r2SCAN gives V5Mn2Zn3 (P4/mmm) a mass density of 6.95 g/cc, an energy above the lowest-energy combination of other phases of 50 meV atom⁻¹, a cohesive energy of 3.52 eV per atom and a DOS(EF) of 0.53 per eV per atom.
r2SCAN gives MgHf4B6 (P-6m2) a mass density of 9.92 g/cc, a cohesive energy of 6.70 eV per atom and a DOS(EF) of 0.218 per eV per atom.
r2SCAN gives FeIr2Zn (Fm-3m) a mass density of 15.60 g/cc, an energy above the lowest-energy combination of other phases of -22 meV atom⁻¹, a cohesive energy of 5.34 eV per atom and a DOS(EF) of 0.28 per eV per atom.
r2SCAN predicts that Mg6Ti8N7 (P-31m) has a mass density of 3.75 g/cc, an energy above the lowest-energy combination of other phases of 110 meV atom⁻¹, a cohesive energy of 5.10 eV per atom and a DOS(EF) of 0.46 per eV per atom.
r2SCAN predicts that Co3GaGe2 (P6/mmm) has a mass density of 7.90 g/cc, an energy above the lowest-energy combination of other phases of 10 meV atom⁻¹, a cohesive energy of 4.25 eV per atom and a DOS(EF) of 0.34 per eV per atom.
r2SCAN+rVV10 predicts that Cu2Pd3Te4 (P2_1/c) has a mass density of 8.64 g/cc, an energy above the lowest-energy combination of other phases of 61 meV atom⁻¹, a cohesive energy of 3.73 eV per atom and a DOS(EF) of 0.19 per eV per atom.
r2SCAN predicts that BaAs2O6 (Fd-3m) has a mass density of 5.91 g/cc, an energy above the lowest-energy combination of other phases of 83 meV atom⁻¹ and a cohesive energy of 4.56 eV per atom.
r2SCAN gives ordered Cs0.125K0.75Na0.125Ge0.5Si0.5 (Pbca) a mass density of 2.53 g/cc, an energy above the lowest-energy combination of other phases of 0 meV atom⁻¹ and a cohesive energy of 2.80 eV per atom.
r2SCAN predicts that Cs2Ag3ZrF12 (C2) has a mass density of 4.29 g/cc, an energy above the lowest-energy combination of other phases of 41 meV atom⁻¹ and a cohesive energy of 3.93 eV per atom.
r2SCAN predicts that CaCd2P2 (P-3m1) has a mass density of 4.85 g/cc, an energy above the lowest-energy combination of other phases of -101 meV atom⁻¹ and a cohesive energy of 2.93 eV per atom. Experiment gives CaCd2P2 (P-3m1) a density of 4.87 g/cm³ (CaAl2Si2 type, X-ray density, X-ray diffraction).
r2SCAN predicts that HfTa2W4 (I4/mmm) has a mass density of 17.72 g/cc, an energy above the lowest-energy combination of other phases of 121 meV atom⁻¹, a cohesive energy of 7.75 eV per atom and a DOS(EF) of 0.84 per eV per atom.
r2SCAN+rVV10 predicts that Mn2CrSbS6 (P-3m1) has a mass density of 4.18 g/cc, an energy above the lowest-energy combination of other phases of 136 meV atom⁻¹, a cohesive energy of 3.88 eV per atom and a DOS(EF) of 0.39 per eV per atom.
r2SCAN gives TiNi6Ge (P4/mmm) a mass density of 8.76 g/cc, a cohesive energy of 4.91 eV per atom and a DOS(EF) of 0.328 per eV per atom.
r2SCAN+rVV10 gives IrTaO5 (P2_1/c) a mass density of 9.49 g/cc, an energy above the lowest-energy combination of other phases of 86 meV atom⁻¹, a cohesive energy of 6.22 eV per atom and a DOS(EF) of 0.12 per eV per atom.
r2SCAN predicts that Fe2Al2Si3 (P-1) has a mass density of 4.15 g/cc, an energy above the lowest-energy combination of other phases of 66 meV atom⁻¹ and a cohesive energy of 4.55 eV per atom.
r2SCAN gives NiInGe (I41/acd) a mass density of 8.20 g/cc, an energy above the lowest-energy combination of other phases of 33 meV atom⁻¹, a cohesive energy of 3.80 eV per atom and a DOS(EF) of 0.32 per eV per atom.